First-principles data

r²SCAN gives Ge3SeSTe [C2/c] a D_calc of 5.505 g/cm3, a mean NN distance of 2.735 Å, a lattice constant a of 6.943 Å, a b lattice parameter of 12.05 Å, a unit-cell parameter c of 7.001 Å and an angle between the a and c axes of the conventional cell of 109.9 deg.
rev-vdW-DF2 predicts that CdSnSeTe [P2_1/m] has a D_calc of 6.292 g/cm3, a mean NN distance of 2.830 Å, a lattice constant a of 4.492 Å, a b lattice parameter of 4.459 Å, a unit-cell parameter c of 11.53 Å and an angle between the a and c axes of the conventional cell of 90.11 deg.
HSE06 predicts that NbAlCa2O6 [Fm-3m] has a D_calc of 4.382 g/cm3, a mean NN distance of 2.050 Å, a lattice constant a of 7.656 Å and a ⟨dNN⟩ (Ca site, 12-fold coordination) of 2.707 Å.
rVV10 gives ordered TiS0.5Se1.5 [P2_1/m] a D_calc of 4.559 g/cm3, a mean NN distance of 2.513 Å, a lattice constant a of 6.047 Å, a b lattice parameter of 3.495 Å, a unit-cell parameter c of 12.57 Å and an angle between the a and c axes of the conventional cell of 90.86 deg.
GGA-PBEsol gives B2 NiMn [Pm-3m] (+2% uniaxial strain along [001]) a D_calc of 7.974 g/cm3, a mean NN distance of 2.487 Å, a shortest Mn–neighbor distance in the first coordination shell of 2.487 Å, a d_max from Mn to its first coordination shell of 2.487 Å and a mean lateral strain ε_lat of -0.908 %.
GGA-PBEsol predicts that Fe13Ge3 [Pm-3m] ((001) biaxial strain, ε = +0.75%) has a D_calc of 8.756 g/cm3, a mean NN distance of 2.429 Å, a shortest Fe–neighbor distance in the first coordination shell of 2.418 Å, a d_max from Fe to its first coordination shell of 2.463 Å and an εzz (z normal to the (001) plane) of -1.014 %.
r²SCAN gives HgZn2Co3Zr3 [Ama2] (Pm ordered phase, 67% dissimilar pairs) a D_calc of 8.931 g/cm3, a mean NN distance of 2.577 Å, a lattice constant a of 6.682 Å, a b lattice parameter of 12.04 Å and a unit-cell parameter c of 7.225 Å.
r²SCAN predicts that VCu3 [P63/mmc] has a D_calc of 8.033 g/cm3, a mean NN distance of 2.572 Å, a lattice constant a of 5.256 Å, a unit-cell parameter c of 4.175 Å and a ⟨dNN⟩ (Cu site, 12-fold coordination) of 2.601 Å.